Calculated properties

We ran MACE-MPA-0 (machine-learned potential) on HgMnS₂ (mercury manganese sulfide) [#156] and found that its energy of formation is -0.33 eV per atom. We ran PET-OMat-S (machine-learned potential) on Fe₃CoNi₂ intermetallic [#156] and found that its energy of formation is 0.04 eV per atom. We ran PBE on ordered ZnTe₀.₅S₀.₅ [#115] and found that its energy of formation is -0.57 eV per atom. In the lab, SnSe2 (P-3m1) shows a formation enthalpy of -124.7 kJ/mol, or -0.4308 eV/atom (298 K). We ran r2SCAN+D3(BJ) on 1T-tin(IV) selenide [#164] and found that its energy of formation is -0.45 eV per atom. When ordered Na₃OBr₀.₅I₀.₅ [#123] is calculated with PBE, the energy of formation is -1.36 eV per atom. We ran PBEsol on Mo₄FeS₈ (molybdenum iron sulfide) [#216] and found that its energy of formation is -0.75 eV per atom. We ran r²SCAN on NbWO4 [Cmmm] (remark: doubtful: it includes the strain energy of another functional's geometry) and found that its energy of formation is -2.30 eV per atom. We ran PBE on TaMnSi [P-62m] (remark: doubtful: it includes the strain energy of another functional's geometry) and found that its energy of formation is -0.54 eV per atom. When CdGe₂O₄Pt [#8] is calculated with rev-vdW-DF2, the energy of formation is -0.90 eV per atom. We ran PBE on ordered In₀.₅Ga₀.₅Sb [#156] and found that its energy of formation is -0.11 eV per atom. When Ti4S3Se5 [P3m1] is calculated with PBEsol (remark: doubtful: it includes the strain energy of another functional's geometry), the energy of formation is -1.23 eV per atom. When CNa₂SSr₂ [#174] is calculated with PBEsol, the energy of formation is -0.24 eV per atom. When CsCu₄Se₃ (cesium copper selenide) [#123] is calculated with LDA, the energy of formation is -0.38 eV per atom. Experimentally, Ge3N4 (phase not stated) has a formation enthalpy of -0.0967 eV/atom (298 K). When Ge3N4 [P31c] is calculated with PBE (remark: doubtful: it includes the strain energy of another functional's geometry), the energy of formation is 0.02 eV per atom. When GeMgO₇Si₂ [#5] is calculated with MACE-MPA-0 (machine-learned potential), the energy of formation is -2.60 eV per atom. We ran MACE-MPA-0 (machine-learned potential) on MnFeCoNi [Pmm2] (remark: not the ground state) and found that its energy of formation is 0.01 eV per atom. When SeTeZr [#186] is calculated with TPSS (remark: doubtful: it includes the strain energy of another functional's geometry), the energy of formation is -1.04 eV per atom. We ran PBEsol on As₂PbSi [#156] and found that its energy of formation is 0.26 eV per atom. We ran PBEsol on BaPbHf₂O₆ (barium lead hafnium oxide) [#38] and found that its energy of formation is -3.07 eV per atom. We ran rev-vdW-DF2 on ordered W₀.₅Mo₀.₅Se₀.₅Te₁.₅ [#164] and found that its energy of formation is -0.24 eV per atom. When NaBiTi2O6 [R3] is calculated with r2SCAN+rVV10 (remark: doubtful: it includes the strain energy of another functional's geometry), the energy of formation is -2.74 eV per atom. When ScLiZr₂O₆ (scandium lithium zirconium oxide) [#121] is calculated with RPBE (remark: doubtful: it includes the strain energy of another functional's geometry), the energy of formation is -2.83 eV per atom. In the lab, SnSe (Pnma) shows a formation enthalpy of -21.5 kcal/mol, or -0.466 eV/atom (298 K). We ran RPBE on rock-salt tin monoselenide and found that its energy of formation is -0.37 eV per atom. When Hf3VCN3 [Amm2] is calculated with MACE-MPA-0 (machine-learned potential), the energy of formation is -1.45 eV per atom. When ordered Na₀.₅Li₀.₅CrF₄ [#71] is calculated with r2SCAN+rVV10 (remark: doubtful: it includes the strain energy of another functional's geometry), the energy of formation is -3.11 eV per atom. We ran PBE+D3(BJ) on ordered AlTe₀.₅Se₀.₅ [#160] and found that its energy of formation is -0.44 eV per atom. When TaMo2N3 [P-6m2] is calculated with r²SCAN, the energy of formation is -0.67 eV per atom. We ran PBE on Mo6Co4Ni2C [Fd-3m] and found that its energy of formation is -0.06 eV per atom. We ran MACE-MPA-0 (machine-learned potential) on ordered Hf₀.₂₅Zr₀.₇₅O₂ [#15] and found that its energy of formation is -3.54 eV per atom. We ran PET-OMat-S (machine-learned potential) on Ba2SrSnH8 [P4mm] (remark: doubtful: it includes the strain energy of another functional's geometry) and found that its energy of formation is -0.29 eV per atom. We ran r²SCAN on NiMnV2O7 [C2] (remark: doubtful: it includes the strain energy of another functional's geometry) and found that its energy of formation is -2.26 eV per atom. When AuCl₆K₂Sb [#225] is calculated with PET-OMat-S (machine-learned potential), the energy of formation is -1.27 eV per atom.